Computed values

At the ωB97M-V/SMD//B3LYP-D4 level, Ge–Ge scission by HCl in aqueous media (germanium modeled as the GeH2(GeH3)–GeH3 cluster) (direct mechanism with no adduct intermediate, 3 additional explicit waters, preformed etchant complex at 1 mol/L) (remark: this method missed its lab check) shows an electronic energy of the reactant complex relative to the separated reactants of -25.4 kJ/mol, an electronic energy of the transition state relative to the separated reactants (Ge-Cl forms, Ge-Ge breaks and 2 H transfers) of 107.5 kJ/mol and an electronic energy of the product complex relative to the separated reactants of -24.1 kJ/mol.
According to rev-vdW-DF2//r²SCAN+rVV10, the reaction benzotriazole → C6H5N3* (with its ring open) on bare W(110) surface (1.13 nm² supercell) (remark: not checked against measurements) has a reaction energy (from the separated reactants to the adsorbed products) of -4.60 eV.
At the r²SCAN level, a Si dangling bond (backed by three Si, a centre of the Pb family) with added H near the interface of Si(001)/Si4O5N2 interface (0.9 Å deep in Si, measured from interface 1) (remark: one site in one model; a lower structure may be missing; the same calculation in HSE06 missed its lab check) shows a passivation reaction energy (negative if exothermic) exchanging atoms with H2 molecules (Fermi level at mid-gap of Si) of -0.87 eV.
At the r²SCAN level, an O atom (bonded to 3 In; 2.80 Å from the defect) at an O vacancy holding two H (charge 0; as two H on metals; the missing O was bonded to 2 In and 1 Ga; nearest metals Ga at 1.9 Å, In at 2.0 Å, In at 2.5 Å, Zn at 3.1 Å and Ga at 3.4 Å) in a-InGaZnO4 obtained at a quenching rate of 3 K ps⁻¹ (remark: not checked against measurements; a learned potential made the glass; with the core hole its sign may differ) shows an initial-state O 1s binding-energy shift (relative to its element's mean in the defect-free film) of -0.26 eV and an initial-state O 1s binding-energy shift (relative to the same atom without the defect) of 0.21 eV.
At the r²SCAN-D4//ωB97X-D3(BJ) level, Ga(NH2)2⁻ formation by electron attachment to gas-phase GaH(NH2)2 with loss of a neutral hydrogen atom (remark: not checked against measurements) shows a thermochemical threshold energy at 0 K of 2.07 eV.
According to transition-state theory on RPBE with PBEsol's prefactor, an adsorbed Ir monomer on Ti(0001) stretched biaxially by 3% (remark: not checked against measurements; the prefactor is assumed, and may be tenfold off) has a rate per path of exchange with a surface atom (25 °C) of 4.1e-10 s⁻¹, a rate per path of exchange with a surface atom (100 °C) of 9.7e-06 s⁻¹, a rate per path of exchange with a surface atom (250 °C) of 0.94 s⁻¹ and a rate per path of exchange with a surface atom (400 °C) of 540 s⁻¹.
At the transition-state theory with Eckart tunneling on ωB97M-V//ωB97X-D3(BJ) level, the gas-phase insertion MoH2Cp2 + SiF2 → MoH(SiHF2)Cp2 (remark: this method missed its lab check on rates; part of the path wasn't followed, so the barrier may be higher; may be far slower at low pressure) shows a log10 of the rate constant in cm³ molecule⁻¹ s⁻¹ (100 °C, high-pressure limit) of -19.4, a log10 of the rate constant in cm³ molecule⁻¹ s⁻¹ (200 °C, high-pressure limit) of -18.3, a log10 of the rate constant in cm³ molecule⁻¹ s⁻¹ (300 °C, high-pressure limit) of -17.6 and a log10 of the rate constant in cm³ molecule⁻¹ s⁻¹ (400 °C, high-pressure limit) of -17.1.
According to DD-RSH-CAM, Na on Si's site in alpha-Si3N4 in P31c (on the 6c site with 4 N neighbours at a mean 1.74 Å) has a transition level above valence band (0/-1) of 1.93 eV, a transition level below conduction band (0/-1) of 5.32 eV, a transition level above valence band (-1/-3) of 3.91 eV and a transition level below conduction band (-1/-3) of 3.34 eV.
According to LAK on r²SCAN geometries, an O atom (bonded to 4 In; 2.69 Å from the defect) at interstitial H (charge -1; as H on metal; nearest metals In at 1.9 Å, In at 2.0 Å, In at 2.2 Å, In at 3.2 Å and Zn at 3.3 Å) in amorphous In-Zn oxide (In:Zn = 5:1) (remark: such values missed their lab check; a learned potential made the glass; usually not the lowest form at this charge) has a quadrupole coupling C_Q of ¹⁷O of 2.34 MHz.
At the B3LYP-D4/C-PCM with no outer waters level, [ScCl(OH)(H2O)4]+ in aqueous media (oct., spin mult. 1) shows a highest harmonic wavenumber of 3842 cm-1.
At the PBEsol level, copper atoms randomly occupying aluminum lattice sites in IrAl in Pm-3m, No. 221 (defect-to-lattice-site ratio 2.8:100, corresponding to 6% of the aluminum positions) shows a typical distance from Cu to the nearest Cu of 4.37 Å, a typical distance from Cu to the nearest Al of 2.94 Å, a typical distance from Cu to the nearest Ir of 2.59 Å, a typical distance from Al to the nearest Al of 2.98 Å, a typical distance from Al to the nearest Ir of 2.56 Å and a typical distance from Ir to the nearest Ir of 2.97 Å.
According to PBEsol ΔSCF on r²SCAN+rVV10 geometries, an F atom (bonded to C; one of 3 alike) of intact adsorbed CF3COOH on pristine Cu(111) (adsorbed at an areal density of 1.14/nm²) (remark: its lab check passed, but had no case like this; the hole is probably overscreened in this small cell; a charge-transfer final state, so the main line may lie higher) has a core-level F 1s binding energy (from the Fermi level, calibrated to one measured line) of 688.23 eV.